Simulation summary

a-InGaZnO (In:Ga:Zn = 5:1:6), Zn atom (neighbours O at 1.94, 1.98 and 2.03 Å; H at 1.64 Å; nearest metal Zn at 2.87 Å; 1.64 Å from the defect) at an O vacancy holding one H (charge +1; as H on metal; the missing O was bonded to 1 In and 2 Zn; nearest metals Zn at 1.9 Å, Zn at 2.0 Å, In at 2.3 Å, Zn at 2.8 Å and Zn at 3.1 Å) / r²SCAN (remark: such values missed their lab check; a learned potential made the glass; includes a lasting rearrangement of the glass) / ⁶⁷Zn quadrupolar coupling constant C_Q: 10.3 MHz / quadrupolar asymmetry: 0.86